{"formula": "zinc-blende CSi", "case": "substitutional Br impurity at the C site, in the q = +3 charge state", "xc": "HSE06 (partly with r2SCAN force constants) + T-matrix", "remark": "not checked against measurements; the defect's scattering is probably a little low; a charged defect's resonance can depend on the cell's size; from a small supercell, whose images affect the defect strongly", "lowest resonant phonon-scattering frequency, sharp or broad, from the scattering phase shifts [THz]": 5.1}
{"formula": "Mg substituting for Al at the (211) twin boundary in θ-CuAl2", "case": "0.74 nm² per solute atom", "xc": "GGA-PBEsol", "remark": "not checked against measurements", "E_seg at the most stable segregation site, relative to a substitutional site in bulk CuAl2 (negative if bound) [eV]": -0.28}
{"formula": "clean Si(001) 2×1", "case": "reaction H2S(g) → SH* + H* (dissociative adsorption) at facing atoms of two dimer rows (bare Si and bare Si), A = 2.36 nm² per surface cell", "xc": "r2SCAN+rVV10", "remark": "a state with two lone dangling bonds may have a lower, spin-polarized form", "S–Si distance for the bond formed in the reaction, in the product [angstrom]": 2.15, "H–Si distance for the bond formed in the reaction, in the product [angstrom]": 1.49}
{"formula": "solid Ga(iPr-guan)2H", "case": "hypothetical molecular crystal isostructural with its aluminum counterpart, space group P21/c, 4 formula units per primitive cell", "xc": "PBE0-D4//rev-vdW-DF2", "remark": "the same calculation in rev-vdW-DF2 missed its lab check on differences between like compounds", "magnitude of the static lattice energy (vibrations neglected) [kJ mol⁻¹]": 107.7, "approximate solid-to-gas enthalpy change at 298 K (static energy change − 2RT) [kJ mol⁻¹]": 102.8, "D4 vdW part of the vibrationless sublimation energy [kJ mol⁻¹]": 131.7}